Simulation summary

Within HSEsol, Mn_Zn in ZnCuO2 in P-4m2, No. 115 (site fraction 1/8) is found to have a total magnetic moment per cell of 7 μB and a largest on-site spin moment of 1.696 μB.

Fe_Ga (site 2 of 2) in AlGa3As4 in P-42m, No. 111 (-1.2% biaxial strain in the (001) plane, 1/12 doping) was studied in HSE, where its total magnetic moment per cell equals 5 μB and its largest on-site spin moment equals 3.700 μB.

Within GGA-PBE, As_S in manganese sulfide in R-3m, No. 166 (site fraction 1/14) (remark: doubtful) is found to have a total magnetic moment per cell of 0.001 μB and a largest on-site spin moment of 4.059 μB.

Al_P^0 in AlIn2PAs2 in Cm, No. 8 (cell size N_atoms = 36) was studied in vdW-DF-cx (remark: doubtful), where its total magnetic moment per cell equals 0.228 μB and its largest on-site spin moment equals 0.065 μB.

P substituting for O in Sc2BiO4Cl in P4/mmm (25% P) was studied in GGA-PBE (remark: doubtful: the moment doesn't fit the electron count, so bands are partly filled on this k-mesh), where its total magnetic moment per cell equals 0.502 μB and its largest on-site spin moment equals 0.138 μB.

Na_Li in Co2LiO4 in Imma, No. 74 (site fraction 1/4) was studied in HSE, where its total magnetic moment per cell equals 0.000 μB and its largest on-site spin moment equals 2.985 μB.

A neutral Li interstitial in ZnSb2O4 in P42/mbc (28-atom cell) was studied in r²SCAN+D4 (remark: doubtful), where its total magnetic moment per cell equals 0.492 μB and its largest on-site spin moment equals 0.018 μB.

Within r²SCAN+rVV10, a neutral Li interstitial in ZrO2 in P42/nmc (24-atom cell) (remark: doubtful) is found to have a total magnetic moment per cell of 1 μB.

Within optB86b-vdW, N_O (3-fold site) in fergusonite yttrium niobate in C2/c, No. 15 (12.5% N-doped) is found to have a total magnetic moment per cell of 1 μB and a largest on-site spin moment of 0.474 μB.

Within PBE+D3(BJ), V_Hf^0 (site 3 of 3) in TiHf3Se8 in P2/m, No. 10 (cell size N_atoms = 24) (remark: doubtful: the moment doesn't fit the electron count, so bands are partly filled on this k-mesh) is found to have a total magnetic moment per cell of 1.196 μB and a largest on-site spin moment of 0.127 μB.

A neutral Si vacancy (next to 1 Sc and 3 Te) in ScSi2NbTe8 in Cm (36-atom cell) was studied in GGA-PBEsol (remark: doubtful), where its total magnetic moment per cell equals 0.336 μB and its largest on-site spin moment equals 0.047 μB.

Within GGA-PBEsol, Fe_Zn (site 2 of 2) in Zn2CdMg2O5 in R3m, No. 160 (16.7% Fe-doped) (remark: doubtful: the moment doesn't fit the electron count, so bands are partly filled on this k-mesh) is found to have a total magnetic moment per cell of 4.59 μB and a largest on-site spin moment of 3.703 μB.

Within DFT-LDA, Sb_Sn (site 1 of 2) in Sn2Zr2S7Se in P3m1, No. 156 (25% Sb-doped) (remark: doubtful) is found to have a total magnetic moment per cell of 0.229 μB and a largest on-site spin moment of 0.096 μB.

Within vdW-DF-C09, I_Se (site 3 of 6) in Sn3HfS2Se6 in P3m1, No. 156 (site fraction 1/18) (remark: doubtful) is found to have a total magnetic moment per cell of 0.462 μB and a largest on-site spin moment of 0.095 μB.

V_Hf^0 in HZO in P-4m2, No. 115 (cell size N_atoms = 24) was studied in GGA-PBE, where its total magnetic moment per cell equals 4 μB and its largest on-site spin moment equals 0.672 μB.

V_Al^0 in AlInO2 in P6_3/mmc, No. 194 (cell size N_atoms = 32) was studied in PBE0, where its total magnetic moment per cell equals 3 μB and its largest on-site spin moment equals 0.344 μB.

A neutral C interstitial in C in Fd-3m (54-atom cell) was studied in r²SCAN, where its total magnetic moment per cell equals 2 μB.

Mg_Lu in LuY2LaO6 in P3m1, No. 156 (site fraction 1/4) was studied in r²SCAN, where its total magnetic moment per cell equals 1 μB and its largest on-site spin moment equals 0.185 μB.

Cd_Mn^0 in MnCdSe2 in C2/m, No. 12 (cell size N_atoms = 32) was studied in GGA-PBE, where its total magnetic moment per cell equals 5 μB and its largest on-site spin moment equals 4.602 μB.

Within GGA-PBE, Y_Ta^0 (site 1 of 2) in Ta2YLaO8 in C2, No. 5 (cell size N_atoms = 24) is found to have a total magnetic moment per cell of 2 μB and a largest on-site spin moment of 0.361 μB.

Within GGA-PBE, Ca_Cs^0 in cubic perovskite cesium calcium fluoride in Pm-3m, No. 221 (cell size N_atoms = 35) is found to have a total magnetic moment per cell of 1 μB.

Within GGA-PBE, N_O (site 1 of 2) in InCu2ScO4 in C2/m, No. 12 (1 in every 16, with -0.75% equibiaxial strain parallel to (001) in the ordered crystal's frame) is found to have a total magnetic moment per cell of 1 μB and a largest on-site spin moment of 0.206 μB.

V_As^0 (site 1 of 5) in Al3In2As5 in Cm, No. 8 (cell size N_atoms = 30) was studied in GGA-PBEsol (remark: doubtful), where its total magnetic moment per cell equals 0.334 μB and its largest on-site spin moment equals 0.023 μB.

Cl_O (site 5 of 5) in Nb4Ag2O11 in R3c, No. 161 (site fraction 1/22) was studied in r²SCAN+rVV10, where its total magnetic moment per cell equals 1 μB and its largest on-site spin moment equals 0.238 μB.

Ga_Si in PbSi2C3 in Imm2, No. 44 (site fraction 1/10) was studied in GGA-PBE (remark: doubtful), where its total magnetic moment per cell equals 0.489 μB and its largest on-site spin moment equals 0.056 μB.

Within DFT-LDA, Se_Au^0 in Au2SrSe4 in I4_1/a, No. 88 (cell size N_atoms = 28) (remark: doubtful) is found to have a total magnetic moment per cell of 0.429 μB and a largest on-site spin moment of 0.080 μB.

Se_Ga^0 (site 3 of 3) in a sheet of Ga5AlSe6 (cell size N_atoms = 36) was studied in vdW-DF-cx, where its total magnetic moment per cell equals 1 μB and its largest on-site spin moment equals 0.453 μB.

Within mBJ, V_B^0 in LiBGeO4 in I-4, No. 82 (cell size N_atoms = 35) is found to have a total magnetic moment per cell of 3 μB and a largest on-site spin moment of 0.664 μB.

Within GGA-PBEsol, Ga_Si in willemite-II silicon nitride (site fraction 1/12) (remark: doubtful) is found to have a total magnetic moment per cell of 1 μB.

V_Hf^0 in polar orthorhombic hafnium oxide in Pca2_1, No. 29 (cell size N_atoms = 24) was studied in GGA-PBE (remark: doubtful: the moment doesn't fit the electron count, so bands are partly filled on this k-mesh), where its total magnetic moment per cell equals 3.002 μB and its largest on-site spin moment equals 0.517 μB.

Within GGA-PBEsol, V_Al^0 (site 1 of 2) in Al3Sc5N8 in Cmm2, No. 35 (cell size N_atoms = 32) (remark: doubtful: the moment doesn't fit the electron count, so bands are partly filled on this k-mesh) is found to have a total magnetic moment per cell of 0.676 μB and a largest on-site spin moment of 0.076 μB.

Within r²SCAN, V_Cd^0 (site 1 of 6) in Cd3SSe2 in Cm, No. 8 (cell size N_atoms = 36) (remark: doubtful: the moment doesn't fit the electron count, so bands are partly filled on this k-mesh) is found to have a total magnetic moment per cell of 1.182 μB and a largest on-site spin moment of 0.182 μB.